DFT results

Task: estimate the r2SCAN+U result for double perovskite La2CoTiO6.
Answer: F_vib including zero-point energy at 50 K 57 meV per atom, F_vib including zero-point energy at 100 K 56 meV per atom, F_vib including zero-point energy at 200 K 45 meV per atom, F_vib including zero-point energy at 298 K 27 meV per atom, F_vib including zero-point energy at 600 K -68 meV per atom and F_vib including zero-point energy at 1000 K -251 meV per atom

Task: estimate the r²SCAN result for La2MnZrS6 (P21/c).
Answer: F_vib including zero-point energy at 50 K 33 meV per atom, F_vib including zero-point energy at 100 K 30 meV per atom, F_vib including zero-point energy at 200 K 11 meV per atom, F_vib including zero-point energy at 298 K -17 meV per atom, F_vib including zero-point energy at 600 K -148 meV per atom and F_vib including zero-point energy at 1000 K -380 meV per atom

Task: estimate the r2SCAN+rVV10 result for Cs3Fe2S4 (No. 62).
Answer: F_vib including zero-point energy at 50 K 28 meV per atom, F_vib including zero-point energy at 100 K 22 meV per atom, F_vib including zero-point energy at 200 K -3 meV per atom, F_vib including zero-point energy at 298 K -38 meV per atom, F_vib including zero-point energy at 600 K -189 meV per atom and F_vib including zero-point energy at 1000 K -449 meV per atom

Task: estimate the r2SCAN+U+rVV10 result for RbMnBr3 (No. 185).
Answer: F_vib including zero-point energy at 50 K 16 meV per atom, F_vib including zero-point energy at 100 K 7 meV per atom, F_vib including zero-point energy at 200 K -26 meV per atom, F_vib including zero-point energy at 298 K -70 meV per atom, F_vib including zero-point energy at 600 K -251 meV per atom and F_vib including zero-point energy at 1000 K -551 meV per atom

Q: What does r2SCAN+rVV10 give for RbAgSe4 (No. 19)?
A: The F_vib including zero-point energy at 50 K is 19 meV per atom, the F_vib including zero-point energy at 100 K is 11 meV per atom, the F_vib including zero-point energy at 200 K is -19 meV per atom, the F_vib including zero-point energy at 298 K is -61 meV per atom, the F_vib including zero-point energy at 600 K is -233 meV per atom and the F_vib including zero-point energy at 1000 K is -520 meV per atom.

Task: estimate the r²SCAN result for L21 YAu2In.
Answer: F_vib including zero-point energy at 50 K 14 meV per atom, F_vib including zero-point energy at 100 K 4 meV per atom, F_vib including zero-point energy at 200 K -31 meV per atom, F_vib including zero-point energy at 298 K -78 meV per atom, F_vib including zero-point energy at 600 K -266 meV per atom and F_vib including zero-point energy at 1000 K -576 meV per atom

Q: What does r²SCAN give for CaYRh2Zn (No. 44)?
A: The F_vib including zero-point energy at 50 K is 24 meV per atom, the F_vib including zero-point energy at 100 K is 19 meV per atom, the F_vib including zero-point energy at 200 K is -3 meV per atom, the F_vib including zero-point energy at 298 K is -38 meV per atom, the F_vib including zero-point energy at 600 K is -187 meV per atom and the F_vib including zero-point energy at 1000 K is -444 meV per atom.

Q: What does r2SCAN+rVV10 give for Rb6OBr4 (No. 167)?
A: The F_vib including zero-point energy at 50 K is 15 meV per atom, the F_vib including zero-point energy at 100 K is 6 meV per atom, the F_vib including zero-point energy at 200 K is -28 meV per atom, the F_vib including zero-point energy at 298 K is -74 meV per atom, the F_vib including zero-point energy at 600 K is -259 meV per atom and the F_vib including zero-point energy at 1000 K is -564 meV per atom.